First-principles data

clean Si(001)-(2×1), reaction PH3(g) → PH2* + H* (dissociative adsorption) at neighbouring atoms of two dimers in one row (bare Ge and bare Ge), 2.36 nm² cell by transition-state theory on RPBE//r²SCAN+rVV10 (remark: r2SCAN+rVV10 missed its lab check on barriers; a state with two lone dangling bonds may have a lower, spin-polarized form; the adsorbed state is at another site) → log10[k(400 °C)/s⁻¹], starting from the adsorbed state 6.4, log10[k(600 °C)/s⁻¹], starting from the adsorbed state 7.8, log10[k(800 °C)/s⁻¹], starting from the adsorbed state 8.7, log10[k(1000 °C)/s⁻¹], starting from the adsorbed state 9.3
low-quartz SiO₂ (0001) surface covered with geminal silanols at 9.7 OH groups per nm², etch step (*O)SiF3 + HCl(g) + H2O(g) → *OH + H2O(g) + SiClF3(g) (HCl breaking the last Si-O back bond, with H2O as the proton's relay; once the site has reacted with 1 HF), 1.44 nm² cell by transition-state theory on RPBE//r²SCAN+rVV10 (remark: r2SCAN+rVV10 missed its lab check on barriers; a proton is already shared or passed in the adsorbed state) → log base 10 of the per-second reaction rate constant of the adsorbed species at 25 °C -21.8, log base 10 of the per-second reaction rate constant of the adsorbed species at 250 °C -7.4